First-principles data

r2SCAN meta-GGA predicts that tetragonal Mg₆Pd₃Sn (#123) has a phonon-limited resistivity at 300 K along the most conductive direction (r2SCAN) of 8.42 μΩ cm, a ρ_max/ρ_min over crystal directions in r2SCAN of 1.13, a phonon-limited resistivity at 77 K from the Ziman formula (r2SCAN) of 1.68 μΩ cm, a r2SCAN phonon-limited TCR at 300 K of 0.352 % per K, a Drude mean free time of electrons at 300 K from the r2SCAN functional of 12.8 fs and an unscreened plasma frequency ω_p from the r²SCAN functional of 6.62 eV.
Boltzmann equation in r2SCAN gives monoclinic MgWMoN₄ (#10) (temperature: 300) an orientationally averaged κ_lat at 300 K from r2SCAN of 58.2 W m⁻¹ K⁻¹, a lattice contribution to the thermal conductivity along the least conducting axis at 300 K, calculated by solving the BTE with the r²SCAN functional of 30.14 W m⁻¹ K⁻¹, a κ_ph anisotropy ratio (max/min, 300 K, r2SCAN-BTE) of 2.92, a r2SCAN BTE mode-averaged phonon linewidth normalized by frequency at 300 K of 0.37 % and an off-diagonal fraction κ_OD/κ_L at 300 K (BTE, r2SCAN) of 0.27 %.
Boltzmann equation in the hybrid HSE06 gives zinc-blende BeS (#216) (temperature: 300, grain: 20) an orientationally averaged κ_ph at T = 300 K from the BTE with HSE06 force constants of 168.75 W m⁻¹ K⁻¹, a lowest principal lattice thermal conductivity (LTC) at 300 K from an HSE06 phonon BTE calculation of 168.75 W m⁻¹ K⁻¹, a κ_ph anisotropy ratio (max/min, 300 K, HSE06-BTE) of 1.00, a mean frequency-normalised phonon linewidth at 300 K from HSE06 Boltzmann transport of 0.30 %, a coherence fraction κ_C/κ_L at 300 K (HSE06, BTE) of 0.48 % and an orientation-averaged phonon thermal conductivity at 300 K for a crystallite size of 20 nm, calculated with the HSE06 hybrid functional of 21.8 W m⁻¹ K⁻¹.
r2SCAN+U predicts that Bi2NiTiO6 (R3) has an atomic volume of 12.5 Å3/atom.
r2SCAN meta-GGA predicts that tetragonal Zn₂Pt₂SnO₈ (#96) has a ΔE_f of -1.18 eV per atom.
r2SCAN meta-GGA predicts that rhombohedral Rb₃LiF₄ (#167) has a magnetic moment of 0.00 μ_B/atom.
r2SCAN meta-GGA predicts that tetragonal Y₂S₃ (#115) has a magnetic moment of 0.00 μ_B/atom.
r2SCAN+rVV10 gives tetragonal MgSnAs₂ (#115) a shear modulus of 25 GPa and a Young's modulus (Y) of 64 GPa.